First-principles data

[r2SCAN+U] trigonal Rb3U2NpO9 (P-3m1, no. 164): average volume of rubidium atoms by Bader partitioning = 22.1 Å^3, average volume of uranium atoms by Bader partitioning = 15.3 Å^3, average volume of neptunium atoms by Bader partitioning = 15.1 Å^3, average volume of oxygen atoms by Bader partitioning = 14.6 Å^3
[DFT (r2SCAN)] Fe3Ir3Ga2 (Pmmm): average volume of iron atoms by Bader partitioning = 10.4 Å^3, average volume of iridium atoms by Bader partitioning = 18.2 Å^3, average volume of gallium atoms by Bader partitioning = 10.4 Å^3